## bare Ru(0001), ordered monolayer of the alcohol C12H26O (R-OH → RO* + ½ H2, R = dodecyl)
optB88-vdW on rev-vdW-DF2 geometries results
remark: this kind of calculation missed its lab check
packing density with the lowest energy per molecule (out of 3.97, 4.54 and 5.29): 3.97 molecules/nm²

## Rh (space group #225), Ni impurity on the (111) surface, unreconstructed vicinal (332) surface, close-packed B-type steps (triangular microfacet), terrace width 12.3 Å, one Ni per 8.0 Å of step length, relative to Ni substituting for a surface Rh atom at the terrace center
RPBE on rescaled PBEsol geometries results
remark: not checked against measurements
site energy (in place of a step-edge Rh atom): -0.11 eV
site energy (in place of a top-layer Rh atom at the step's foot): 0.12 eV
site energy (attached to the step as an adatom, with the extra Rh atom at the bulk's energy): 0.22 eV
site energy (as an adatom on the terrace, with the extra Rh atom at the bulk's energy): 0.86 eV

## aqueous cleavage of the Si-H bond of Si(OSiH3)3-H (a cluster model of silicon's native oxide) by two HF, 3 additional explicit water molecules, 1 M preassociated etchant, associative pathway
B3LYP-D4/C-PCM results
remark: this method missed its lab check
Gibbs energy rise at 25 °C (between the two points that set ωB97M-V's barrier): 108.6 kJ/mol

## Si–N bond cleavage in Si(OH)3-NH2 (a silicon nitride cluster model) by HF2⁻ with NH4⁺ in aqueous solution, 3 additional explicit water molecules, 1 M preassociated etchant, associative pathway
ωB97M-V/SMD//B3LYP-D4 results
remark: this method missed its lab check
Gibbs energy of the reactant complex relative to the separated reactants (25 °C): 5.3 kJ/mol
Gibbs energy of the first transition state relative to the separated reactants (Si-F forms, 25 °C): 20.4 kJ/mol
Gibbs energy of the intermediate relative to the separated reactants (adduct, 25 °C): -33.9 kJ/mol
Gibbs energy of the second transition state relative to the separated reactants (Si-N breaks, 25 °C): -16.8 kJ/mol
Gibbs energy of the product complex relative to the separated reactants (25 °C): -40.8 kJ/mol

## gas-phase ion-pair formation e⁻ + Cu(NEt2) → Cu⁻ + NEt2⁺ (rearranged) + e⁻
PBE0-D3(BJ)//ωB97X-D3(BJ) results
remark: not checked against measurements
thermochemical threshold energy at 0 K: 5.88 eV

## bare bixbyite In2O3(111), reaction MoO2Cl2 → MoO2Cl* + Cl* (dissociative adsorption), 1.78 nm² cell
rev-vdW-DF2//r²SCAN+rVV10 results
remark: not checked against measurements
adsorption energy before reaction (negative if bound): -1.44 eV
reaction energy (from the separated reactants to the product): -2.27 eV
reaction energy (from the separated reactants to the product, at the best site found): -2.55 eV

## amorphous In-Ga-Zn oxide (In:Ga:Zn = 4:2:3), Ga atom (bonded to 4 O at 1.82 to 1.90 Å) (the higher in coupling of 2 such), defect-free, quenched sample 5
LAK on r²SCAN geometries results
remark: such values missed their lab check; a learned potential made the glass
quadrupole coupling C_Q of ⁷¹Ga: 16.2 MHz

## SiF3-NHSiH3 + NH3 reaction in water (Si–N bond breaking, silicon nitride cluster model), extra explicit waters: 3, etchant: 1 M, mechanism: associative
ωB97M-V/SMD//B3LYP-D4 results
remark: this method missed its lab check; no saddle was found, so a constrained structure stands in for it; in ωB97M-V/SMD it lies below a neighboring minimum, so is no barrier from that side
Gibbs energy of the first transition state relative to the separated reactants (Si-O forms and H transfer, 25 °C): 28.2 kJ/mol

## Sc-doped layered hexagonal GaN (41.7% of cation sites, layers held flat), fully relaxed, single Ga28Sc20N48 SQS
r²SCAN+rVV10 results
remark: not checked against measurements
energy relative to the wurtzite phase: 135.2 meV per formula unit

## low-density a-InGaZnO4 model with ρ = 4.75 g·cm⁻³, In atom (bonded to 5 O at 2.01 to 2.34 Å), non-defective cell, melt-quench realization 6
r²SCAN with semicore states results
remark: such values missed their lab check, which had only other elements; a learned potential made the glass
quadrupole coupling C_Q of ¹¹⁵In: -234 MHz

## Si (001) (2×1 phase, H-capped elsewhere), band of the Ge-Si stretch of SiH3 bonded to Ge (one mode per cell) at the reacting site after the step SiH4(g) → SiH3* + H* (at the two atoms of one dimer (bare Ge and bare Ge)), 2.4 nm² surface cell
r²SCAN+rVV10 results
remark: the product may have lower forms
harmonic wavenumber: 353 cm-1
harmonic wavenumber with D in place of H: 339 cm-1

## asymmetric 51.7° grain boundary (6 -8 5)/(2 0 -1) (Σ25) in L12 Al3Sc
RPBE results
remark: not checked against measurements
grain boundary energy: 0.92 J/m²

## Si–Si oxidation by HO2⁻(aq) in silicon modeled as the SiH(SiH3)(OH)-SiH3 cluster, reactants plus 3 explicit H2O, etchant conc. 1 M, multistep oxidative route
ωB97M-V/C-PCM//B3LYP-D4 results
remark: this method missed its lab check
Gibbs energy of the reactant complex relative to the separated reactants (25 °C): -18.7 kJ/mol
Gibbs energy of the first transition state relative to the separated reactants (Si-O forms, 25 °C): 8.2 kJ/mol
Gibbs energy of the intermediate relative to the separated reactants (adduct, 25 °C): -10.3 kJ/mol
Gibbs energy of the second transition state relative to the separated reactants (Si-O forms, Si-Si breaks, O-O breaks and H transfer, 25 °C): 5.2 kJ/mol
Gibbs energy of the product complex relative to the separated reactants (25 °C): -548.9 kJ/mol

## bare RuAl(110), surface Al atom (bonded to 6 Ru and 3 Al, and to Ru of the adsorbate; 0.1 Å above the adsorbate-free surface's top heavy atom) beside intact adsorbed Ru(EtCp)2, coverage 1.00 per nm²
PBEsol ΔSCF on r²SCAN+rVV10 geometries results
remark: its lab check passed, but had no case like this; partly dissociated, with a bond stretched by over 18%; at best metastable, as a reacted form is lower
core-level Al 2p3/2 binding-energy shift (relative to the substrate's own line): 0.30 eV

## YAu2Si2 (space group #139), Fuchs–Sondheimer p = 0, no grain-boundary scattering, averaged over orientations
r²SCAN + a Boltzmann size-effect model results
remark: not checked against measurements; its bulk resistivity comes from a calculation that missed its lab check
thin-film resistivity at 295 K (5 nm thick): 34.8 μΩ cm
thin-film resistivity at 295 K (10 nm thick): 26.7 μΩ cm
thin-film resistivity at 295 K (20 nm thick): 22.3 μΩ cm
thin-film resistivity at 295 K (50 nm thick): 19.8 μΩ cm

## α-GeTe (space group #160), Pt interstitial (Pt_i)
DD-RSH-CAM results
distance from the Pt atom to its nearest neighbour, Ge (charge 0): 2.43 Å

## neutral Sr atom interacting with a neutral Ag atom in vacuum, lowest state identified, atoms colliding head-on, vs. initial relative kinetic energy
scalar-relativistic CCSD(T) results
remark: not checked against measurements
distance of closest approach (at 1 eV): 2.174 Å
distance of closest approach (at 3 eV): 1.995 Å
distance of closest approach (at 10 eV): 1.719 Å
distance of closest approach (at 30 eV): 1.448 Å
distance of closest approach (at 100 eV): 1.157 Å
distance of closest approach (at 300 eV): 0.918 Å

## the aqueous oxidation of the Si-Si bond of Si(SiH3)F2-SiH3 (a cluster model of silicon) by H2SO5, 3 further explicit waters, etchant at 1 mol/L, its parts already together, multistep oxidation
r²SCAN-D4/SMD//B3LYP-D4 results
remark: this method missed its lab check
Gibbs energy of the intermediate relative to the separated reactants (adduct, 25 °C): 52.9 kJ/mol
Gibbs energy of the second transition state relative to the separated reactants (Si-O forms, Si-Si breaks, O-O breaks and H transfer, 25 °C): 45.0 kJ/mol
Gibbs energy of the product complex relative to the separated reactants (25 °C): -509.4 kJ/mol

## amorphous In-Ga-Zn oxide (In:Ga:Zn = 1:1:2), In atom (bonded to 6 O; 2.98 Å from the defect) at an O vacancy holding two H (charge +2; as one H on metal and a hydroxyl; the missing O was bonded to 1 In and 3 Zn; nearest metals Zn at 2.0 Å, Zn at 2.0 Å, In at 2.1 Å, Zn at 2.4 Å and Zn at 3.6 Å)
DFT (r2SCAN) results
remark: not checked against measurements; a learned potential made the glass; without the cell's charged background, about 0.2 eV higher per unit of positive charge; with the core hole its sign may differ
initial-state In 1s binding-energy shift (relative to its element's mean in the defect-free film): 0.40 eV
initial-state In 1s binding-energy shift (relative to the same atom without the defect): 0.19 eV

## pristine W(110), reaction AlEt3 → AlEt2* + Et* (AlEt3 = triethylaluminium) at a full inhibitor layer of aniline (bound by aniline → C6H6N* + ½ H2; 2.0 per nm²), less one molecule per cell,, surface cell area 1.48 nm²
r²SCAN+rVV10 results
remark: an unconfirmed saddle
reacting Al-C distance at the transition state: 2.65 Å
reacting Al-W distance at the transition state: 2.82 Å
reacting C-W distance at the transition state: 2.29 Å

## rutile GeO2, substitutional Ni on the Ge site (Ni_Ge), energetically preferred configuration in each charge state
hybrid DFT (HSE06) results
remark: not checked against measurements
relaxation volume (charge -1, Fermi level at the valence band top): 2.4 Å³
relaxation volume (charge -1, Fermi level at the conduction band bottom): -6.0 Å³

## RhAl (space group #221), off-center C_Al
RPBE results
remark: it's magnetic in only some functionals
local magnetic moment of the C defect atom along the cell's: 0.31 μB

## (-111) face of bare monoclinic ZrO2, ordered monolayer of the thiol C2H6S (R-SH → RS* + H*, R = ethyl, H* on a surface anion), 2-molecule cell, 4.51 molecules/nm²
rev-vdW-DF2 results
remark: protons moved, so the layer isn't quite the equation's product
mean number of bonds to the surface: 1.5 per molecule
mean bond length from the molecule's S to the surface's Zr: 2.81 Å

## acetone adsorbed on hydroxylated anatase TiO2(001), with 4.7 terminal OH per nm², coverage 0.78 per nm², reacted: C3H7O2 (with OH from the surface, on Ti)
ωB97M-V//r²SCAN+rVV10 results
remark: not checked against measurements; the real surface's reconstruction is left out; other products may be lower
reactive adsorption energy from the gas (negative if exothermic): -0.88 eV